DFT results

1. PtTcF8 [C2]: r2SCAN meta-GGA largest atomic moment 1.51 μB, magnetisation 0.00 T, lead of parallel spins over the best other order -5.2 meV per magnetic atom
2. Cs2TlCuF6 [Fm-3m]: HSE06 hybrid DFT largest atomic moment 1.25 μB, magnetisation 0.00 T